Computed values

At the GW (G0W0@r²SCAN) level, tetragonal In₂Ga₃AlSb₆ (space group P4̄m2) shows a calculated largest eigenvalue gap in the neighborhood of the Fermi level of 0.754 eV and a calculated occupied-unoccupied gap of 0.754 eV. According to r²SCAN-L, orthorhombic RuCoNi₂Si₈ (space group Fmmm) has a N(E) within ~0.4 eV of E_F of 0.300 states/eV per atom. According to DFT-r2SCAN, orthorhombic CoAsS (cobalt arsenic sulfide) (space group Pca2₁) has a formation energy of -0.50 eV/atom. At the DFT-r2SCAN level, a neutral vacancy on the In sublattice (site 3 of 4) in trigonal In₄N₃As (space group P3m1) (calculated in a cell of 32 atoms) shows a greatest distance moved by any host atom of 0.643 angstrom. According to DFT-PBEsol, a Be dopant on an In site in thortveitite-type indium germanate (1 out of 6) has a substitutional energy of 0.92 eV. According to PET-OMat-S (machine-learned potential), tetragonal Cs₂GeBrCl₄I (space group I4mm) has a single-crystal elastic constant C44 of 4.30 GPa, a maximum zone-centre vibrational frequency of the computational cell of 265.6 cm^-1, a ΔE_mix vs. I4mm Cs₂GeCl₅I and I4mm Cs₂GeBr₅I of 0.847 meV/atom, a Poisson's ratio (Voigt–Reuss–Hill average) of 0.276, a longitudinal wave velocity of the polycrystalline aggregate of 1.975 km s⁻¹ and a transverse sound velocity v_t of the polycrystalline aggregate of 1.099 km s⁻¹. At the DFT (LDA) level, monoclinic PtPd₃Se₈ (space group C2/m) shows a N(E) within ~0.4 eV of E_F of 0.382 states/eV per atom. According to vdW-DF3-opt2, AgSnBi (space group F-43m) has a formation energy of 0.05 eV/atom.